Calculated properties

When the gas-phase reaction In(tfac) → In + tfac (tfac: trifluoroacetylacetonato) is calculated with PBE0-D3(BJ), the shortest In–O bond distance to the departing ligand in the reactant is 2.259 angstrom, the maximum In-O distance to the leaving ligand in the reactant is 2.265 angstrom, the overall Wiberg-Mayer bond order between the leaving ligand and the rest of the complex is 0.80, the QTAIM charge of the leaving ligand in the reactant is -0.79 e and the D_e (frozen fragment geometries) is 452 kJ mol⁻¹.